Formula & Case & Functional & Remark & Result \\
\hline
freestanding (110)-oriented ZrO2 thin film 8 cation layers thick, cut from the ferroelectric orthorhombic Pca2_1 phase & polar along c, each face carrying 3 HCl per 37 Å² surface cell & r²SCAN+rVV10 & not checked against measurements; sensitive to the arrangement of H; the k-mesh can miss a band edge & mean IE of the two faces 8.22 eV; electron affinity averaged over both surfaces 4.23 eV; theoretical band-gap energy (counting any surface states) 3.99 eV \\
substrate-free HfO2 film 6 cation layers thick, cut parallel to the (100) plane of the antipolar Pbca crystal & Miller indices referred to a 10.0 × 5.2 × 5.0 Å cell, clean surface & HSE06 on r²SCAN+rVV10 geometries & this method missed its lab check; the k-mesh can miss a band edge & depth of the bulk valence band maximum below the average of the two surface vacuum levels 8.73 eV \\
a free-standing (010) film of 6 cation layers cut from monoclinic (P21/c) Hf0.5Zr0.5O2 & Hf and Zr in alternate planes, with 2 × (O replaced by NH) on each face per 27 Å² cell & one-shot HSE06 on r²SCAN+rVV10 orbitals and geometries & not checked against measurements; sensitive to the arrangement of H; the k-mesh can miss a band edge & mean IE of the two faces 6.30 eV; electron affinity averaged over both surfaces 1.39 eV; theoretical band-gap energy (counting any surface states) 4.91 eV \\